Computed values

compound & symmetry & theory & formation energy [eV per atom] \\
\hline
Y₂Co₂H₇ (yttrium cobalt hydride) & No. 12 & DFT-r2SCAN & -0.55 \\